Q: What does DFT (r2SCAN) give for Mn diffusion along the coincidence interface of Cu(111) with O-terminated α-Al2O3(0001) (matched at 13:4 surface cells, rotated by 13.9°, Al2O3 strained by -4.2% and -4.2%) (remark: this method missed its lab check; an idealized interface)?
A: The energy of substitutional Mn relative to the lowest-energy Mn configuration there is 0.01 eV.